Compound	Space group	System	Theory	Remark	Result
zircon-type ZrSiO₄	-	tungsten interstitial defect, using elemental reference phases for the atomic chemical potentials	HSE06	a lower state may be missing; an unsure finite-size correction; a hybrid suits this metal reservoir poorly; not checked against measurements	charge-state +6 formation energy (EF at the VB maximum) -10.39 eV
w-AlN	-	silicon interstitial defect, under the most favourable growth conditions for the dopant, Δμ_Si = 0 eV relative to the elemental phase	r²SCAN with HSE06 band edges	a lower state may be missing; the guest may have taken a host atom's site; an unsure finite-size correction; not checked against measurements	charge-state +4 formation energy (EF at the VB maximum) -2.39 eV
4H-SiC	P6₃mc	tungsten interstitial defect, under the most favourable growth conditions for the dopant, Δμ_W = -0.15 eV relative to the elemental phase	r²SCAN with HSE06 band edges	a lower state may be missing; an unsure finite-size correction; not checked against measurements	charge-state +4 formation energy (EF at the VB maximum) 6.03 eV; charge-state +3 formation energy (EF at the VB maximum) 6.26 eV
bixbyite In2O3	Ia-3	Al on In's site, on the 8a site with 6 O neighbours at a mean 2.18 Å, in the growth that favours it most, with chemical potentials relative to the elements of -3.66 eV for Al and -0.02 eV for In	r²SCAN with HSE06 band edges	not checked against measurements	charge-state +2 formation energy (EF at the VB maximum) 0.06 eV; charge-state 0 formation energy (EF at the VB maximum) 0.82 eV; defect formation enthalpy with the Fermi energy at midgap 0.82 eV
α-AlF3	R-3c	interstitial Cl, in the growth that favours it most, with chemical potentials relative to the elements of -1.2 eV for Cl	r²SCAN with HSE06 band edges	a lower state may be missing; the guest may have taken a host atom's site; not checked against measurements	charge-state -1 formation energy (EF at the VB maximum) 11.23 eV
ZnInGaO₄	R3m	titanium interstitial defect, under the most favourable growth conditions for the dopant, Δμ_Ti = -3.92 eV relative to the elemental phase	r²SCAN with HSE06 band edges + a polaron self-interaction correction	a lower state may be missing; not checked against measurements	charge-state +3 formation energy (EF at the VB maximum) -5.02 eV
In₃AlAs₄	P4̄3m	iron substituting for aluminum, ordered alloy, under the most favorable growth conditions for the defect, Δμ_Fe = -0.02 eV and Δμ_Al = -0.97 eV relative to the elemental phases	r²SCAN+rVV10 with HSE06 band edges	not checked against measurements	charge-state 0 formation energy (EF at the VB maximum) 0.96 eV; charge-state -1 formation energy (EF at the VB maximum) 1.80 eV; charge-state -2 formation energy (EF at the VB maximum) 3.52 eV; defect formation enthalpy with the Fermi energy at midgap 0.96 eV
rutile MgF2	P42/mnm	W on Mg's site, in the growth that favours it most, with chemical potentials relative to the elements of 0 eV for W and -4.76 eV for Mg	r²SCAN with HSE06 band edges	not checked against measurements	charge-state +1 formation energy (EF at the VB maximum) -3.20 eV; charge-state 0 formation energy (EF at the VB maximum) 4.43 eV; charge-state -1 formation energy (EF at the VB maximum) 13.85 eV; charge-state -2 formation energy (EF at the VB maximum) 22.77 eV; defect formation enthalpy with the Fermi energy at midgap 1.53 eV
tetragonal BaTiO₃	-	phosphorus interstitial defect, under the most favourable growth conditions for the dopant, Δμ_P = -0.32 eV relative to the elemental phase	r²SCAN with HSE06 band edges	the perfect host is probably unstable at 0 K; a lower state may be missing; not checked against measurements	charge-state +4 formation energy (EF at the VB maximum) -5.34 eV; charge-state +3 formation energy (EF at the VB maximum) -4.01 eV; charge-state -1 formation energy (EF at the VB maximum) 9.05 eV
monoclinic ZrO2	P21/c	interstitial Ta, in the growth that favours it most, with chemical potentials relative to the elements of 0 eV for Ta	r²SCAN with HSE06 band edges	a lower state may be missing; not checked against measurements	charge-state +3 formation energy (EF at the VB maximum) -6.23 eV; charge-state +2 formation energy (EF at the VB maximum) -2.92 eV; charge-state +1 formation energy (EF at the VB maximum) 1.07 eV
sapphire (Al₂O₃)	-	chromium interstitial defect, under the most favourable growth conditions for the dopant, Δμ_Cr = 0 eV relative to the elemental phase	r²SCAN with HSE06 band edges	a lower state may be missing; not checked against measurements	charge-state +2 formation energy (EF at the VB maximum) -3.06 eV; charge-state +1 formation energy (EF at the VB maximum) 2.74 eV; charge-state 0 formation energy (EF at the VB maximum) 9.77 eV; defect formation enthalpy with the Fermi energy at midgap 5.05 eV
B-Ta₂O₅	-	arsenic substituting for oxygen, 2-coordinate 8f site with Ta neighbors at d_mean = 1.92 Å, in the growth limit that most favors the defect, μ_As = 0 eV and μ_O = -3.69 eV taking the pure elements as zero	r²SCAN with HSE06 band edges	not checked against measurements	charge-state +4 formation energy (EF at the VB maximum) -9.13 eV; charge-state +3 formation energy (EF at the VB maximum) -6.57 eV; charge-state +2 formation energy (EF at the VB maximum) -2.63 eV; charge-state +1 formation energy (EF at the VB maximum) 0.67 eV; charge-state 0 formation energy (EF at the VB maximum) 4.25 eV; charge-state -1 formation energy (EF at the VB maximum) 7.75 eV